First-principles data

- monoclinic W$_{2}$NbMoGe$_{2}$Si$_{6}$ (Pm, No. 6): GGA-PBEsol distance from tungsten to the closest atom in its first coordination shell 2.603 Å, longest W bond length in the first coordination shell 2.731 Å
- monoclinic WGeSi (Cm, No. 8): r²SCAN distance from tungsten to the closest atom in its first coordination shell 2.614 Å, longest W bond length in the first coordination shell 2.724 Å
- monoclinic WTi$_{3}$O$_{8}$ (C2/m, No. 12): r²SCAN distance from tungsten to the closest atom in its first coordination shell 1.961 Å, longest W bond length in the first coordination shell 1.985 Å
- monoclinic ordered W$_{0.5}$Mo$_{0.5}$Te$_{2}$ (C2/m, No. 12): rev-vdW-DF2 distance from tungsten to the closest atom in its first coordination shell 2.733 Å, longest W bond length in the first coordination shell 2.737 Å